At the PBEsol+SOC level, TlSbF6 [R-3] shows a m_h* (harmonic average over directions) of 3.164 m0.

At the rVV10 level, C26H10F4S4 [P21/c] shows a m_h* (harmonic average over directions) of 4.442 m0.

At the DFT-LDA level, C9H5F3MoO3 [P1] (at 4 GPa) (remark: doubtful) shows a m_h* (harmonic average over directions) of 5.742 m0.

At the EV93 level, Ag2SbInSe4 [Ama2] shows a m_h* (harmonic average over directions) of 0.759 m0.

At the TASK level, Na₂ZnSiS₄ [I-4] (at a pressure of 2 GPa) shows a m_h* (harmonic average over directions) of 0.855 m0.

At the SG4 level, gamma-tellurium dioxide shows a m_h* (harmonic average over directions) of 3.223 m0 and a median photon energy hν for optical transitions of 5.972 eV.

At the mTASK level, C₅H₁₂Cl₂N₄OZn [P-1] (at a pressure of 1.5 GPa) (remark: doubtful) shows a m_h* (harmonic average over directions) of 5.149 m0.

According to GGA-PBEsol, InNbO4 [P2/c] (-0.8% uniaxial strain along [100]) (remark: doubtful) has a m_h* (harmonic average over directions) of 1.967 m0.

According to DFT-LDA, RbAgC₂N₂ [R-3m] (remark: doubtful: it relaxed to a cell whose proportions differ from the given one's by over 8%) has a m_h* (harmonic average over directions) of 2.568 m0.

According to WC, RbBaRhF₆ [F-43m] (remark: doubtful) has a m_h* (harmonic average over directions) of 6.052 m0.

At the GGA-PBEsol level, RbKNaP [P6₃mc] shows a m_h* (harmonic average over directions) of 1.003 m0, a Voigt–Reuss–Hill shear modulus of 10.11 GPa, a Young's modulus (Voigt–Reuss–Hill average) of 25.31 GPa, an elastic stiffness constant C11 of 35.01 GPa and an elastic stiffness constant C12 of 12.46 GPa.

According to optB86b-vdW, O1-nickel dioxide (remark: doubtful: it relaxed to a cell whose proportions differ from the given one's by over 8%) has a m_h* (harmonic average over directions) of 3.373 m0.

According to r2SCAN+D3(BJ), Rb₆GaBAs₄ [C2] (lattice fixed to that of Cs₆GaBAs₄) has a m_h* (harmonic average over directions) of 1.949 m0.

According to GLLB-SC, BaTiO₃ (BTO) [P2₁/m] has a m_h* (harmonic average over directions) of 2.187 m0.

At the r²SCAN level, fergusonite lutetium tantalate [C2/c] ((001) biaxial strain, ε = +1%) shows a m_h* (harmonic average over directions) of 1.829 m0, a strain energy E_s of 1.395 meV/atom and a mean in-plane stress σ_∥ (positive = tensile) of 2.446 GPa.

According to GGA-PBEsol, CdZn3O4 [Cm] (remark: doubtful: the gap is so narrow that the bands may be inverted) has a m_h* (harmonic average over directions) of 0.208 m0.

At the GGA-PBEsol level, K2LiAg3V2O8 [P-4] (+2% biaxial strain in the (001) plane) shows a m_h* (harmonic average over directions) of 1.451 m0, a strain energy E_s of 2.014 meV/atom and a mean in-plane stress σ_∥ (positive = tensile) of 1.216 GPa.

According to r²SCAN, VS2H [R3m] has a m_h* (harmonic average over directions) of 1.582 m0.

According to TASK, C₉H₈BrNS [P-1] (remark: doubtful) has a m_h* (harmonic average over directions) of 3.095 m0.

According to MGGAC, PbTiAs₂O₈ [C2/m] ((010) biaxial strain, ε = +4.5%) (remark: doubtful) has a m_h* (harmonic average over directions) of 2.307 m0.

At the GGA-PBEsol level, RbTe [P-62m] (at a pressure of 2 GPa) (remark: doubtful: the gap is so narrow that the bands may be inverted) shows a m_h* (harmonic average over directions) of 1.050 m0.

At the r²SCAN level, In2HfBr2I4 [C2/m] (-1.5% biaxial strain in the (100) plane) shows a m_h* (harmonic average over directions) of 0.689 m0, a strain energy E_s of 1.542 meV/atom and a mean in-plane stress σ_∥ (positive = tensile) of -0.419 GPa.

At the DFT-LDA level, SrTaF₇ [P2₁/m] shows a m_h* (harmonic average over directions) of 3.836 m0.

At the r²SCAN level, Pb2TiO4 [I4/mmm] (on the lattice of Ca2TiO4) shows a m_h* (harmonic average over directions) of 0.392 m0.

At the SCAN level, Ag₂HgSiS₄ [Pmn2₁] shows a m_h* (harmonic average over directions) of 0.897 m0.

At the r2SCAN+D3(BJ) level, C5H9NO6S [P-1] (+1.5% uniaxial strain along [001]) (remark: doubtful) shows a m_h* (harmonic average over directions) of 4.678 m0.

At the r2SCAN+D3(BJ) level, C₂₀Br₁₄N₄ [P-1] (at a pressure of 3 GPa) (remark: doubtful) shows a m_h* (harmonic average over directions) of 1.745 m0.

At the r2SCAN+rVV10 level, Si₂H₄O₂SSe [Pc] shows a m_h* (harmonic average over directions) of 2.761 m0.

According to optB88-vdW, Sr₆N₂BiP [Fm-3m] (remark: doubtful: the gap is so narrow that the bands may be inverted) has a m_h* (harmonic average over directions) of 0.171 m0.

According to GGA-PBEsol, BaSrZr2As4O16 [C2/m] (+2.4% shear strain between [010] and [001]) (remark: doubtful: the differences between the cells may be largely numerical noise or rounding) has a m_h* (harmonic average over directions) of 3.931 m0.

At the GGA-PBEsol level, Cs₂RbTl₃I₆ [C2/m] (remark: doubtful) shows a m_h* (harmonic average over directions) of 2.403 m0.

At the r²SCAN level, Ga₂Al₃P₅ [R3m] (+3.6% uniaxial deformation along [11-20], cell otherwise fixed) shows a m_h* (harmonic average over directions) of 0.299 m0, a strain energy E_s of 13.13 meV/atom and a σ_uniaxial (tensile > 0) of 5.661 GPa.